DFT results

Crystal & Space group & Case & Method & Result \\
\hline
NV & P6̄m2 & Hᵢ diffusion, at the highest-energy transition state for diffusion along [001], H coordinated by 1 N & DFT-r2SCAN & shortest hydrogen-nitrogen distance 1.10 Å; distance between the H atom and the closest N site of the perfect lattice 1.10 Å; jump length λ of the hydrogen atom 2.64 Å \\
AlN₂Ti & I4₁/amd & Hᵢ diffusion, H adjacent to 1 N and 2 Ti at the highest saddle for diffusion parallel to the (001) plane & DFT-r2SCAN & shortest hydrogen-nitrogen distance 1.34 Å; shortest hydrogen-titanium distance 1.69 Å; distance between the H atom and the closest N site of the perfect lattice 1.20 Å; jump length λ of the hydrogen atom 0.88 Å \\